{"formula": "CsTaW2N6", "sg": "I41/amd", "xc": "r2SCAN", "cell volume per atom [A^3/atom]": 24.2}
{"formula": "Po2Te", "sg": "P4/mmm", "xc": "r2SCAN", "current spin polarization P (majority minus minority) [%]": 0.00, "lowest plasma frequency ωp along any direction [eV]": 9.53, "maximum plasma frequency over all directions [eV]": 10.54, "product of bulk resistivity and electron mean free path [10⁻¹⁶ Ω m²]": 7.6, "ρ × λ (best axis) [10⁻¹⁶ Ω m²]": 7.2, "resistivity–mean free path product along the least favorable axis [10⁻¹⁶ Ω m²]": 8.4}